{"formula": "UHg₂Cl₅", "sg": "#139", "xc": "r²SCAN+rVV10", "intensity reflection coefficient at 450 nm [%]": 22, "intensity reflection coefficient at 550 nm [%]": 39, "intensity reflection coefficient at 633 nm [%]": 39, "intensity reflection coefficient at 650 nm [%]": 39}
{"formula": "GaSb2O6", "sg": "P42/mnm", "xc": "r²SCAN", "intensity reflection coefficient at 450 nm [%]": 10, "intensity reflection coefficient at 550 nm [%]": 6, "intensity reflection coefficient at 633 nm [%]": 3, "intensity reflection coefficient at 650 nm [%]": 3}
{"formula": "Y2Rh2Zn3", "sg": "C2/m", "xc": "r²SCAN", "intensity reflection coefficient at 450 nm [%]": 49, "intensity reflection coefficient at 550 nm [%]": 53, "intensity reflection coefficient at 633 nm [%]": 56, "intensity reflection coefficient at 650 nm [%]": 57}
{"formula": "VFeBeGa", "sg": "F-43m", "xc": "r²SCAN", "intensity reflection coefficient at 450 nm [%]": 52, "intensity reflection coefficient at 550 nm [%]": 54, "intensity reflection coefficient at 633 nm [%]": 51, "intensity reflection coefficient at 650 nm [%]": 52}